At the DFT-PBE level, ScGaAl2N4 (space group P-42m) shows a m_e* of 0.29 m_0.
According to DFT-PBEsol, Pb2TiSnO6 (space group P4mm, no. 99) (remark: doubtful) has a m_e* of 0.76 m_0.
According to DFT-PBEsol, MgCdZn2O4 (space group P3m1, no. 156) has a m_e* of 0.16 m_0.
At the DFT (LDA) level, GaB3N2P2 (space group Pmm2, no. 25) shows a m_e* of 0.50 m_0.
According to DFT-PBE, scandium tantalate (space group P21, no. 4) has a m_e* of 1.99 m_0.
According to DFT-PBE, BST50 (space group Pm, no. 6) (under uniaxial strain of -1.5% in the [100] direction) has a m_e* of 0.71 m_0.
According to DFT (r2SCAN), PbBi2TiO6 (space group R3) (+2% biaxial strain in the (0001) plane, other dimensions held) (remark: doubtful) has a m_e* of 0.89 m_0.
At the DFT (r2SCAN) level, ScAgSTe (space group Pmm2) (remark: doubtful: the gap is so narrow that the bands may be inverted) shows a m_e* of 0.49 m_0.
According to GLLB-SC, BaPb2As2O8 (space group P1, no. 1) ((010)-plane biaxial strain: -1%) has a m_e* of 0.57 m_0.
According to DFT (r2SCAN), ScAlN2 (space group P-6m2, no. 187) has a m_e* of 0.58 m_0.
According to GLLB-SC, alpha-sodium disulfide (space group P-62m, no. 189) ((0001)-plane biaxial strain: -1%) has a m_e* of 0.43 m_0.
According to DFT (LDA), SrAl2ZrO6 (space group P4/mmm) has a m_e* of 0.58 m_0.
At the mBJ level, Ge2HfTiO6 (space group I4mm, no. 107) shows a m_e* of 0.46 m_0.
According to revPBE+D3(BJ), Sn2GeSi3N8 (space group Pm, no. 6) ((001)-plane biaxial strain: +0.75%) has a m_e* of 0.34 m_0.
At the PBE+D3(BJ) level, GeSi2N4 (space group P21/m) (+3% shear strain between [010] and [100]) (remark: doubtful) shows a m_e* of 0.51 m_0.
According to SCAN, laffittite (AgHgAsS3) has a m_e* of 0.54 m_0.
At the DFT-PBE level, HfWO5 (space group Pmn21, no. 31) shows a m_e* of 0.66 m_0.
At the DFT-PBE level, LuAP (space group R32, no. 155) (fixed ScAlO3 cell) shows a m_e* of 0.46 m_0.
According to rev-vdW-DF2, Rb2Pd3Te4 (space group Fddd, no. 70) has a m_e* of 0.47 m_0.
At the DFT-PBEsol level, Ba2ZrPbO6 (space group P4/mmm, no. 123) shows a m_e* of 0.29 m_0.
According to revTPSS, arsenic(III) oxide (space group P-3m1, no. 164) has a m_e* of 0.28 m_0.
At the WC level, Tl2InI3 (space group Cmmm, no. 65) shows a m_e* of 0.26 m_0.
At the DFT (LDA) level, CsCl-type CsBr (space group Pm-3m) (at 2 GPa) shows a m_e* of 0.28 m_0.
According to DFT (r2SCAN), Sr2PbZrO6 (space group Fm-3m, no. 225) (at 7.5 GPa) has a m_e* of 0.39 m_0.
At the DFT-PBEsol level, HfTi3O8 (space group C2/m, no. 12) (remark: doubtful) shows a m_e* of 0.91 m_0.
Measurements on BaTiO3 (P4mm) at ambient pressure find an electron mass of 6.5 m_e. At the DFT-PBE level, cubic BTO (space group Pm-3m, no. 221) (at 2 GPa) (remark: doubtful: the differences between the cells may be largely numerical noise or rounding) shows a m_e* of 0.59 m_0.
According to DFT-PBEsol, hafnium orthosilicate (space group C2, no. 5) (at 4 GPa) has a m_e* of 1.33 m_0.
According to DFT-PBEsol, LiInO2 (space group I41/amd) has a m_e* of 0.29 m_0.
At the PBE+D3 level, a 2D sheet of tellurium monoiodide (both in-plane lattice constants changed by -0.75%) shows a m_e* of 0.21 m_0.
At the PW91 level, Zn2InAl3O8 (space group Cm, no. 8) (under uniaxial strain of +2% in the [100] direction) shows a m_e* of 0.28 m_0.
At the revTPSS level, pyrochroite MnH2O2 (space group P-3m1, no. 164) (remark: not the ground state) shows a m_e* of 0.38 m_0.
At the DFT-PBE level, In4Ga3P7 (space group R3m, no. 160) shows a m_e* of 0.06 m_0.